DFT results

compound & case & theory & site-projected magnetic moment at the solute, μ$_{solute}$ [μB] & defect-induced change in total magnetic moment [μB] \\
\hline
Ni & vacancy–zirconium complex (V$_{Ni}$–Zr$_{Ni}$), in the most stable geometry along its diffusion pathway & RPBE & -0.2 & -4.3 \\